Computed values

Formula & Functional & Ta–N bond length in the adsorbate [Å] & C–N bond length in the adsorbate [Å] \\
\hline
Ta(CH3C(CH2)(CH3)N) adsorbed on N-terminated ε-TaN(10-11) & rev-vdW-DF2 & 1.93 & 1.46 \\